Computed values

## NH4Zn(HPO4)(H2PO4) (space group P21/c)
r²SCAN+rVV10 results
average net Bader charge per N atom: -1.16 e
average net Bader charge per H atom: 0.58 e
average net Bader charge per Zn atom: 1.41 e
average net Bader charge per P atom: 3.88 e
average net Bader charge per O atom: -1.51 e

## NiPt₂Ag (space group No. 160)
r2SCAN results
Ni spin moment magnitude (with SOC): 1.09 μ_B
Pt spin moment magnitude (with SOC): 0.17 μ_B
total spin moment M_spin with spin–orbit coupling (SOC): 1.36 μB per formula unit